HSE06 hybrid DFT run on zinc-blende cadmium sulfide in F-43m, no. 216, Co_i defect finished: nearest-neighbor Co-S distance (charge state +2) = 2.38 angstrom, nearest-neighbor Co-S distance (charge state +1) = 2.40 angstrom
HSE06 hybrid DFT run on 2H-WS2 in P63/mmc, Co on W's site finished: nearest-neighbor Co-S distance (charge state 0) = 2.40 angstrom, magnitude of the Co displacement from its lattice site for defect charge 0 = 0.07 angstrom, nearest-neighbor Co-S distance (charge state -1) = 2.40 angstrom, magnitude of the Co displacement from its lattice site for defect charge -1 = 0.01 angstrom, nearest-neighbor Co-S distance (charge state -2) = 2.38 angstrom, magnitude of the Co displacement from its lattice site for defect charge -2 = 0.01 angstrom